Calculated properties

- CrCsF6Mn (#149), neutral Mn_i defect, 27-atom cell: DFT-HSE06 calculated widest DOS gap near the Fermi level E_F 2.822 eV, calculated electronic gap between occupied and empty levels 2.822 eV, M_tot per cell 31 μB, maximum spin magnetic moment on a single atom 4.638 μB
- NbWNi2Ge2 (Pmn21): DFT-r2SCAN D(E) averaged from about 0.4 eV below to about 0.4 eV above E_F 0.475 states/eV per atom, NbNiGe–WNiGe mixing energy (Pnma endmembers as reference) -12.00 meV/atom
- CaIr2Sn2 (#129), neutral Ir_Sn defect (4-fold site), 30-atom cell, from the pure elements: DFT-PBEsol E_f 1.49 eV
- CuGa3Ir4(100) surface (#139), 8.5 Å film: DFT-PBEsol E_vac − E_F 5.16 eV
- Ir3PtGa4 (P4/mmm), neutral Ga-on-Pt antisite, 32-atom cell, from the pure elements: PET-OMAD-S (machine-learned potential) E_f 1.44 eV
- Ru4Sn4Sr3 (#217): DFT-PBEsol D(E) averaged from about 0.4 eV below to about 0.4 eV above E_F 0.699 states/eV per atom, Voigt–Reuss–Hill shear modulus 39.22 GPa, Young's modulus (Voigt–Reuss–Hill average) 103.0 GPa, elastic constant C11 135.8 GPa, elastic constant C12 70.51 GPa, elastic constant C44 44.34 GPa
- PdNb2S2Se4 (C2/m), neutral O interstitial, 27-atom cell: optB88-vdW D(E) averaged from about 0.4 eV below to about 0.4 eV above E_F 0.202 states/eV per atom
- ceria (CeO2), (311) facet, 9.8 Å film: r2SCAN+D4 conduction band minimum below the vacuum level 3.33 eV [experimental value: CeO2 (Fm-3m): electron affinity = 4 eV (from conduction band minimum versus vacuum)]